According to r²SCAN, tetragonal YZr2Ni9 [P4/mmm] has a cell volume per atom of 13.2 Å³ per atom. At the r²SCAN level, cubic ScCu4Ga [F-43m] shows a Sc-site Vzz of 0.00 ×10²¹ V/m², a Cu-site Vzz of -6.57 ×10²¹ V/m², a η of the EFG at Cu of 0.00, an absolute value of eQV_zz/h at the copper nucleus of 34.9 MHz, a Cu NQR frequency ν_NQR (highest line) of 17.5 MHz and a Ga-site Vzz of 0.00 ×10²¹ V/m². According to r2SCAN+rVV10, orthorhombic Cs4SeF2 [Cmcm] has a formation energy from the elements of -2.19 eV per atom. According to r2SCAN+rVV10, monoclinic TbBiI6 [C2] has a me* (4° from [101]) of 0.57 m₀, a b-axis electron effective mass of 2.4 m₀ and a me* (3° from [10−1]) of 3.0 m₀. According to r2SCAN+rVV10, orthorhombic Am2OCl8 [Immm] has a magnitude of the Am spin magnetic moment with spin-orbit coupling of 4.03 Bohr magnetons. According to r2SCAN+rVV10, BaIn2Se4 [Cccm] has an average Bader charge of Ba of 1.50 e, an average Bader charge of In of 1.13 e and an average Bader charge of Se of -0.94 e. According to r2SCAN+rVV10 shifted to the HSE06 gap, YAgTe2 [P-421m] has a theoretical offset of the absorption onset above the band gap of 0.51 eV, an E_onset (direct absorption, α = 10/μm) of 2.54 eV, a 589 nm absorption coefficient due to k-conserving transitions of 2.5 per μm and an ideal solar cell efficiency for a 0.5 μm thick absorber with direct absorption only of 18.7 %. According to r2SCAN+SOC, orthorhombic CdSb2 [Pna2_1] has a SOC-corrected r2SCAN band gap of 0.90 eV.